First-principles data

At the RPBE on r2SCAN+rVV10 geometries level, one Zn atom on suspended single-layer 1T-TiS₂ with a closest-spaced pair of V_S, one per face (remark: the same calculation in r2SCAN+rVV10 missed its lab check; the empty opening is metastable) shows a binding energy (at its deepest site, against the free atom, positive if bound) of 0.24 eV, an energy relative to the free atom (at the transition state for passing through) of 0.78 eV, an energy relative to an adatom on the pristine sheet (at its deepest site) of 0.00 eV and an energy relative to an adatom on the pristine sheet (at the transition state for passing through) of 1.02 eV. According to rev-vdW-DF2 on r2SCAN+rVV10 geometries, Zr (single atom) / free-standing 1L h-BN with divacancy (remark: the same calculation in r2SCAN+rVV10 missed its lab check) has a binding energy (at its deepest site, against the free atom, positive if bound) of 9.34 eV and an energy relative to an adatom on the pristine sheet (at its deepest site) of -8.25 eV. According to rev-vdW-DF2 on r2SCAN+rVV10 geometries, one Pd atom on free-standing pristine hexagonal bilayer SiO2 (remark: the same calculation in r2SCAN+rVV10 missed its lab check) has a binding energy (at its deepest site, against the free atom, positive if bound) of 0.87 eV. According to rev-vdW-DF2 on r2SCAN+rVV10 geometries, single Ca atom on freestanding pristine monolayer 1T-HfS₂ (remark: the same calculation in r2SCAN+rVV10 missed its lab check) has a binding energy (at its deepest site, against the free atom, positive if bound) of 3.47 eV. At the HSE06+rVV10 on r2SCAN+rVV10 geometries level, one Ni atom on suspended single-layer 1H-WS₂ with one O substituting for S on the upper side (remark: the same calculation in r2SCAN+rVV10 missed its lab check) shows a binding energy (at its deepest site, against the free atom, positive if bound) of 2.07 eV, an energy relative to the free atom (at the transition state for passing through) of 2.50 eV, an energy relative to an adatom on the pristine sheet (at its deepest site) of 0.01 eV and an energy relative to an adatom on the pristine sheet (at the transition state for passing through) of 4.58 eV. According to HSE06+rVV10 on r2SCAN+rVV10 geometries, single Pb atom on free-standing graphene with a six-atom vacancy (one ring removed) whose 6 edge atoms are substituted by O (remark: the same calculation in r2SCAN+rVV10 missed its lab check) has a binding energy (at its deepest site, against the free atom, positive if bound) of 0.80 eV and an energy relative to an adatom on the pristine sheet (at its deepest site) of -0.34 eV. According to DFT-r2SCAN, the In-Pt complex formed by replacing two Cu atoms with one In and one Pt in cubic copper (Cu) (space group Fm3̄m, No. 225) (108-site cell, d_pair = 4.41 Å, site-to-site distance 4.37 Å, 2 host neighbors in common) (remark: this method missed its lab check on indium's pairs in Cu and Ag) has a binding energy (positive if they attract) of 0.012 eV. According to r2SCAN+rVV10, an isolated Li atom on suspended single-layer h-BN containing a hexavacancy whose 6 edge atoms are each passivated by one H (remark: this method missed its lab check) has a binding energy (at its deepest site, against the free atom, positive if bound) of 0.28 eV, an energy relative to the free atom (at the transition state for passing through) of 0.21 eV, an energy relative to bulk Li (at its deepest site) of 1.35 eV, an energy relative to bulk Li (at the transition state for passing through) of 1.83 eV, an energy relative to an adatom on the pristine sheet (at its deepest site) of -0.13 eV and an energy relative to an adatom on the pristine sheet (at the transition state for passing through) of 0.36 eV. According to rev-vdW-DF2 on r2SCAN+rVV10 geometries, one Ti atom on free-standing pristine monolayer 1H-WSe₂, at 6% biaxial tension (remark: the same calculation in r2SCAN+rVV10 missed its lab check) has a binding energy (at its deepest site, against the free atom, positive if bound) of 4.86 eV. At the HSE06+rVV10 on r2SCAN+rVV10 geometries level, one niobium atom on free-standing monolayer 1H-MoS₂ with a vacancy of one molybdenum and all its six sulfur neighbours (remark: the same calculation in r2SCAN+rVV10 missed its lab check; includes a lasting relaxation of the sheet; the empty opening is metastable) shows a binding energy (at its deepest site, against the free atom, positive if bound) of 8.04 eV, an energy relative to the free atom (at the transition state for passing through) of -7.60 eV, an energy relative to an adatom on the pristine sheet (at its deepest site) of -5.35 eV and an energy relative to an adatom on the pristine sheet (at the transition state for passing through) of -4.92 eV. At the RPBE on r2SCAN+rVV10 geometries level, single Ir atom on suspended single-layer 1T-SnS₂ with one V_S in the top face (remark: the same calculation in r2SCAN+rVV10 missed its lab check) shows a binding energy (at its deepest site, against the free atom, positive if bound) of 6.37 eV, an energy relative to the free atom (at the transition state for passing through) of -3.71 eV, an energy relative to an adatom on the pristine sheet (at its deepest site) of -1.38 eV and an energy relative to an adatom on the pristine sheet (at the transition state for passing through) of 1.29 eV. According to r2SCAN+rVV10, free-standing monolayer 1T-PtSe₂ with one Pt vacancy and one adsorbed Fe atom (remark: this method missed its lab check; may not be converged; the atom pulls one of the sheet's from its place; a much deeper state that heals the lattice may be missing) has a binding energy (at its deepest site, against the free atom, positive if bound) of 7.63 eV, an energy relative to bulk Fe (at its deepest site) of -2.74 eV and an energy relative to an adatom on the pristine sheet (at its deepest site) of -5.46 eV. According to r2SCAN+rVV10, one Ag atom on free-standing pristine monolayer 1H-WSe₂, at 2% biaxial tension (remark: this method missed its lab check) has a binding energy (at its deepest site, against the free atom, positive if bound) of 0.72 eV, an energy relative to the free atom (at the transition state for passing through) of 2.52 eV, an energy relative to bulk Ag (at its deepest site) of 2.44 eV and an energy relative to bulk Ag (at the transition state for passing through) of 5.69 eV. At the HSE06+rVV10 on r2SCAN+rVV10 geometries level, single Nb atom on suspended single-layer 1T-ZrS₂ with one V_S in the top face (remark: the same calculation in r2SCAN+rVV10 missed its lab check) shows a binding energy (at its deepest site, against the free atom, positive if bound) of 5.58 eV, an energy relative to the free atom (at the transition state for passing through) of -3.30 eV, an energy relative to an adatom on the pristine sheet (at its deepest site) of -0.56 eV and an energy relative to an adatom on the pristine sheet (at the transition state for passing through) of 1.71 eV. According to r2SCAN+rVV10, single Hf atom on freestanding monolayer h-BN with a tetravacancy (one B and its three nearest neighbours missing) (remark: this method missed its lab check) has a binding energy (at its deepest site, against the free atom, positive if bound) of 3.77 eV, an energy relative to bulk Hf (at its deepest site) of 2.92 eV and an energy relative to an adatom on the pristine sheet (at its deepest site) of -2.90 eV. According to rev-vdW-DF2 on r2SCAN+rVV10 geometries, single Co atom on suspended single-layer 1T-SnS₂ with one V_S in the top face (remark: the same calculation in r2SCAN+rVV10 missed its lab check) has a binding energy (at its deepest site, against the free atom, positive if bound) of 5.23 eV, an energy relative to the free atom (at the transition state for passing through) of -2.73 eV, an energy relative to an adatom on the pristine sheet (at its deepest site) of -0.75 eV and an energy relative to an adatom on the pristine sheet (at the transition state for passing through) of 1.76 eV. According to r2SCAN+rVV10, one W atom on unsupported 1H-MoS₂ monolayer at 4% biaxial tensile strain with a closest pair of S vacancies split between the two faces (remark: this method missed its lab check) has a binding energy (at its deepest site, against the free atom, positive if bound) of 6.35 eV, an energy relative to the free atom (at the transition state for passing through) of -4.55 eV, an energy relative to bulk W (at its deepest site) of 2.01 eV, an energy relative to bulk W (at the transition state for passing through) of 3.81 eV, an energy relative to an adatom on the pristine sheet (at its deepest site) of -1.39 eV and an energy relative to an adatom on the pristine sheet (at the transition state for passing through) of 0.40 eV. According to RPBE on rescaled r2SCAN geometries, the interstitial-substitutional O-S pair, with S replacing Al and displaced from the ideal lattice site, in cubic aluminum (Al) (space group Fm3̄m, No. 225) (pair at 3.01 Å in a cell of 108 lattice sites, bridged by 2 host atoms, 4 Al in the first shell of O, 5 in that of S) (remark: not checked against measurements; takes r2SCAN's k-mesh correction, which is too large for this functional; may include binding to the vacancy beside S) has a binding energy (positive if they attract) of 0.273 eV. At the rev-vdW-DF2 on r2SCAN+rVV10 geometries level, a single Nb atom on free-standing graphene with a divacancy whose rim is decorated with one H on each of its 4 atoms (remark: the same calculation in r2SCAN+rVV10 missed its lab check; a lower state that displaces an atom of the sheet isn't counted) shows a binding energy (at its deepest site, against the free atom, positive if bound) of 3.44 eV and an energy relative to an adatom on the pristine sheet (at its deepest site) of -1.97 eV. According to rev-vdW-DF2 on r2SCAN+rVV10 geometries, Na single atom + V_Se(top) + V_Se(bottom), same column, in free-standing 1H-MoSe₂ monolayer (remark: the same calculation in r2SCAN+rVV10 missed its lab check) has a binding energy (at its deepest site, against the free atom, positive if bound) of 1.90 eV, an energy relative to the free atom (at the transition state for passing through) of 2.35 eV, an energy relative to an adatom on the pristine sheet (at its deepest site) of -1.03 eV and an energy relative to an adatom on the pristine sheet (at the transition state for passing through) of 3.22 eV. At the HSE06-D3(BJ) on r2SCAN+rVV10 geometries level, one Se atom on free-standing graphene with a six-atom hole (one ring) (remark: barely checked against measurements) shows a binding energy (at its deepest site, against the free atom, positive if bound) of 6.92 eV. At the rev-vdW-DF2 on r2SCAN+rVV10 geometries level, a single W adatom on free-standing graphene with a divacancy whose reconstruction gives three five-membered and three seven-membered rings (remark: the same calculation in r2SCAN+rVV10 missed its lab check) shows a binding energy (at its deepest site, against the free atom, positive if bound) of 3.33 eV, an energy relative to the free atom (at the transition state for passing through) of -0.60 eV, an energy relative to an adatom on the pristine sheet (at its deepest site) of -2.65 eV and an energy relative to an adatom on the pristine sheet (at the transition state for passing through) of 0.07 eV. According to RPBE on rescaled r2SCAN geometries, the H-O pair (interstitial H and O off-centre on a vacant Ir site) in Ir (space group Fm-3m) (108-site supercell, 2.38 Å apart, sharing no host neighbours, H beside 3 Ir, O beside 3 Ir) (remark: not checked against measurements; may include binding to the vacancy beside O) has a binding energy (positive if they attract) of 0.873 eV. According to r2SCAN+rVV10, one Rh atom on free-standing monolayer 1H-MoSe2 with a vacancy of one Mo and all its six Se neighbours (remark: this method missed its lab check; includes a lasting relaxation of the sheet; the empty opening is metastable) has a binding energy (at its deepest site, against the free atom, positive if bound) of 6.84 eV, an energy relative to bulk Rh (at its deepest site) of -1.06 eV and an energy relative to an adatom on the pristine sheet (at its deepest site) of -4.15 eV. According to r2SCAN+rVV10, a lone Au atom on unsupported monolayer 1H-MoS₂ with one S vacancy on the upper face, under 2% in-plane biaxial tension (remark: this method missed its lab check) has a binding energy (at its deepest site, against the free atom, positive if bound) of 3.55 eV, an energy relative to the free atom (at the transition state for passing through) of 1.74 eV, an energy relative to bulk Au (at its deepest site) of 0.27 eV, an energy relative to bulk Au (at the transition state for passing through) of 5.55 eV, an energy relative to an adatom on the pristine sheet (at its deepest site) of -2.49 eV and an energy relative to an adatom on the pristine sheet (at the transition state for passing through) of 2.79 eV. According to r2SCAN+rVV10, single Pd atom on suspended pristine single-layer h-BN, 2% biaxial tension applied (remark: this method missed its lab check) has a binding energy (at its deepest site, against the free atom, positive if bound) of 1.39 eV, an energy relative to the free atom (at the transition state for passing through) of 5.46 eV, an energy relative to bulk Pd (at its deepest site) of 3.04 eV and an energy relative to bulk Pd (at the transition state for passing through) of 9.90 eV. At the RPBE on r2SCAN+rVV10 geometries level, one Li atom on suspended single-layer 1T-HfS₂ with a closest-spaced pair of V_S, one per face (remark: the same calculation in r2SCAN+rVV10 missed its lab check; a site away from the opening is lower) shows a binding energy (at its deepest site, against the free atom, positive if bound) of 2.46 eV and an energy relative to an adatom on the pristine sheet (at its deepest site) of 0.14 eV. At the r2SCAN+rVV10 level, one W atom on suspended single-layer 1H-MoSe₂ with two adjacent Se2 double vacancies, each an empty column (remark: this method missed its lab check; a lower state that displaces an atom of the sheet isn't counted) shows a binding energy (at its deepest site, against the free atom, positive if bound) of 6.58 eV, an energy relative to bulk W (at its deepest site) of 1.78 eV and an energy relative to an adatom on the pristine sheet (at its deepest site) of -4.99 eV. According to RPBE on r2SCAN+rVV10 geometries, one V atom on suspended single-layer 1H-MoS₂ with one O substituting for S on the upper side (remark: the same calculation in r2SCAN+rVV10 missed its lab check) has a binding energy (at its deepest site, against the free atom, positive if bound) of 2.15 eV, an energy relative to the free atom (at the transition state for passing through) of 0.31 eV, an energy relative to an adatom on the pristine sheet (at its deepest site) of -0.13 eV and an energy relative to an adatom on the pristine sheet (at the transition state for passing through) of 2.33 eV. According to r2SCAN+rVV10, single Ca atom on free-standing graphene with a six-atom vacancy (one ring removed) whose 6 edge atoms are substituted by N (remark: this method missed its lab check) has a binding energy (at its deepest site, against the free atom, positive if bound) of 7.50 eV, an energy relative to bulk Ca (at its deepest site) of -5.26 eV and an energy relative to an adatom on the pristine sheet (at its deepest site) of -6.30 eV. According to RPBE on r2SCAN+rVV10 geometries, one Fe atom on suspended single-layer 1H-MoSe₂ with one O substituting for Se on the upper side (remark: the same calculation in r2SCAN+rVV10 missed its lab check) has a binding energy (at its deepest site, against the free atom, positive if bound) of 1.16 eV, an energy relative to the free atom (at the transition state for passing through) of -0.01 eV, an energy relative to an adatom on the pristine sheet (at its deepest site) of 0.01 eV and an energy relative to an adatom on the pristine sheet (at the transition state for passing through) of 1.16 eV. At the RPBE on r2SCAN+rVV10 geometries level, one Cu atom on free-standing pristine monolayer 1H-MoSe2 (remark: the same calculation in r2SCAN+rVV10 missed its lab check) shows a binding energy (at its deepest site, against the free atom, positive if bound) of 0.68 eV and an energy relative to the free atom (at the transition state for passing through) of 1.77 eV.